crystal & space group & functional & result \\
\hline
InGeTe & R-3m, #166 & r2SCAN+rVV10 & wavelength at the reflectance minimum 390 nm; dip reflectivity R_dip 38 % \\
Sr(H2PO4)2 & P1 & r2SCAN + spin-orbit coupling & r2SCAN-calculated gap including spin-orbit effects 6.43 eV \\
ScZr2Rh9 & P4/mmm, #123 & r2SCAN & imaginary part of the dielectric constant due to interband transitions at 0.5 eV 20; imaginary part of the dielectric constant due to interband transitions at 0.75 eV 39; imaginary part of the dielectric constant due to interband transitions at 1 eV 64; imaginary part of the dielectric constant due to interband transitions at 1.25 eV 64; imaginary part of the dielectric constant due to interband transitions at 1.5 eV 42; imaginary part of the dielectric constant due to interband transitions at 2 eV 21 \\
AgOF & P-1 & r2SCAN & net spin moment 0.00 μB/atom \\